DFT results

| compound | space group | method | result |
|---|---|---|---|
| TaAl2 | Pnma, orthorhombic | r2SCAN | magnetic moment 0.00 μB/atom |
| sodium monophosphide | P212121, orthorhombic | r2SCAN | formation energy -0.51 eV/atom |
| FeAs2O6 | P-31m, trigonal | r2SCAN | volume 10.1 Å³/atom |
| CaLa2Sb2 | P4/mbm, tetragonal | r2SCAN | magnetic moment 0.00 μB/atom |